Calculated properties

r2SCAN+rVV10//rev-vdW-DF2 run on CH3CH2OH* dissociation to CH3CHOH* + H* on F/Ru(0001) with 11.8 F atoms/nm², lateral cell area: 1.02 nm² (remark: the same calculation in rev-vdW-DF2 missed its lab check on clean surfaces' barriers; any barrier to entering the layer is left out) finished: transition-state energy referenced to the vapour-phase reactant = -0.04 eV
r2SCAN+rVV10//rev-vdW-DF2 run on TiSi2(111) surface reaction TiF4* → TiF3* + F* (C54 structure, Si-terminated slab, 10.3 at./nm² of preadsorbed Cl), lateral cell area: 1.36 nm² (remark: the same calculation in rev-vdW-DF2 missed its lab check on clean surfaces' barriers; the surface itself rearranges; counts from the reactant's rearranged layer; the top may be too high, as its layer is in a higher form than the reactant's; may include a further rebuilding of the surface; a lower path, on which other bonds change too, may exist; only an estimate, as no saddle converged) finished: transition-state energy referenced to the vapour-phase reactant = 2.09 eV, change in transition-state energy from the clean surface, with both energies relative to the gas = 2.21 eV
rev-vdW-DF2 run on reaction SiH3CH3* → CH3* + SiH3* on Si-terminated TaSi2(10-12) precovered with 7.9 CH3 per nm², lateral cell area: 1.53 nm² (remark: this method missed its lab check on clean surfaces' barriers; the layer has a lower arrangement that the search missed; the barrier may be too high, as the path starts above the reactants' lowest state; the surface itself rearranges; counts from the reactant's rearranged layer; the top may be too high, as its layer is in a higher form than the reactant's; further bonds break past the saddle) finished: transition-state energy referenced to the vapour-phase reactant = 2.05 eV
RPBE//rev-vdW-DF2 run on reaction MoH2Cp2* → MoH2(Cp)* + (Cp)* on Mo(110) precovered with 11.4 NH per nm², lateral cell area: 1.75 nm² finished: transition-state energy referenced to the vapour-phase reactant = 3.02 eV
rev-vdW-DF2 run on the reaction N2H4* → NH2NH* + H* on Ir(111) precovered with 2.9 PF3 per nm², 1.03 nm² cell (remark: this method missed its lab check on clean surfaces' barriers; any barrier to entering the layer is left out) finished: transition-state energy referenced to the vapour-phase reactant = -1.01 eV
optB88-vdW//rev-vdW-DF2 run on Cl loss from adsorbed AlCl3 to give AlCl2* and Cl* on Al/Ir-terminated IrAl(110) with 3.9 atoms/nm² of predeposited Al, lateral cell area: 1.02 nm² (remark: the same calculation in rev-vdW-DF2 missed its lab check on clean surfaces' barriers) finished: transition-state energy referenced to the vapour-phase reactant = -1.49 eV
rev-vdW-DF2 run on Cl–H bond cleavage (HCl* → Cl* + H*) on the N-covered (7.2 atoms/nm²) Si termination of tetragonal WSi2(112), lateral cell area: 1.24 nm² (remark: this method missed its lab check on clean surfaces' barriers; the saddle has no imaginary mode on a rigid slab; the surface itself rearranges; any barrier to entering the layer is left out) finished: transition-state energy referenced to the vapour-phase reactant = -0.20 eV
optB88-vdW//rev-vdW-DF2 run on the reaction SiH3CH3* → SiH2CH3* + H* on Si-terminated CoSi2(111) precovered with 1.8 PF3 per nm², 1.12 nm² cell (remark: the same calculation in rev-vdW-DF2 missed its lab check on clean surfaces' barriers; any barrier to entering the layer is left out) finished: transition-state energy referenced to the vapour-phase reactant = 0.15 eV